Simulation summary

## Ge3S5Se (No. 8)
HSE06+D3(BJ) results
theoretical bandgap energy: 0.9 eV

## La2Au (No. 71)
r2SCAN results
theoretical bandgap energy: 0.0 eV

## FrCsAt2 (No. 123), -0.8% (001) biaxial strain
optB86b-vdW results
theoretical bandgap energy: 2.8 eV

## CdHgC4N4Se3S (No. 1)
r2SCANh results
theoretical bandgap energy: 3.3 eV

## TiRhIr2Al8 (No. 123)
PBEsol+SOC results
theoretical bandgap energy: 0.0 eV

## AsNO (No. 24), constrained to the PNO lattice
Hartree-Fock results
theoretical bandgap energy: 12.5 eV

## Pb3Si (No. 51)
LDA results
theoretical bandgap energy: 0.0 eV

## VFe4AlSi2 (No. 166), -2.25% (10-10) biaxial strain
HISS results
theoretical bandgap energy: 1.7 eV

## Sr2SSe (P4/mmm)
DD-r2SCANH results
theoretical bandgap energy: 3.9 eV

## gallium oxide (Ga2O3) (No. 62), constrained to the Sc2O3 lattice
r2SCAN results
remark: doubtful: the cells may differ in a second way, such as a distortion that only some of them made, so their differences needn't come from the stated change
theoretical bandgap energy: 1.6 eV
experimental value: unstrained Ga2O3 (monoclinic, C2/m): band gap 4.9 eV

## Mg2Cd3Se5 (Cm)
HSE06 results
theoretical bandgap energy: 2.3 eV

## SnGe2 (No. 164), +0.5% (0001) biaxial strain
HSE12 results
theoretical bandgap energy: 0.0 eV

## BaCaSr2Au8 (No. 12)
BEEF-vdW results
theoretical bandgap energy: 0.0 eV

## CsRb2Ir3S6 (No. 8), -2% (001) biaxial strain
mBJ results
theoretical bandgap energy: 2.0 eV

## WTiSn2S8 (C2/m)
N12 results
theoretical bandgap energy: 0.0 eV

## GeSi3 (No. 59), +3% (001) biaxial strain
PBEsol results
theoretical bandgap energy: 0.0 eV

## Rb2LiTlCl6 (Fm-3m)
HSEsol+SOC results
theoretical bandgap energy: 2.8 eV

## PbGeTe4 (No. 97), -0.5% (001) biaxial strain
r2SCAN results
theoretical bandgap energy: 0.0 eV

## CaAg2S2 (No. 164)
revTPSS results
theoretical bandgap energy: 0.9 eV

## ScIn2AlN4 (No. 166)
vdW-DF-cx results
theoretical bandgap energy: 1.6 eV

## ZrGe2 (P21/m)
LDA results
theoretical bandgap energy: 0.0 eV
experimental value: ZrGe2 (oC12 (ZrSi2), Cmcm): band gap 0 eV (a metal, no gap)

## Sn3Si5GeC3 (No. 8)
HISS+SOC results
theoretical bandgap energy: 0.7 eV

## ZrMoSe2Te2 (No. 10)
revTPSS results
theoretical bandgap energy: 0.0 eV

## TaIr2B4 (No. 71), constrained to the TaCo2B4 lattice
SCAN+rVV10 results
theoretical bandgap energy: 0.0 eV